First-principles data

GaIn2As2Sb (I-4m2)
functional: MACE-MPA-0 (machine-learned potential)
average volume per atom: 29.8 Å³ per atom